Measurements on ZnTiO3 (R-3) find a band gap of 3.1 eV. ilmenite-type zinc metatitanate (space group R-3, no. 148) was studied in HISS, where its theoretical widest gap in the density of states around EF equals 5.531 eV and its theoretical HOMO-LUMO energy gap ΔEHL equals 5.531 eV.
the (100) RuNiSi surface (space group Pnma, no. 62) (film thickness 8.2 Å) was studied in HSE12s, where its density of states N(E) averaged over approximately EF ± 0.2 eV equals 0.606 states/eV per atom.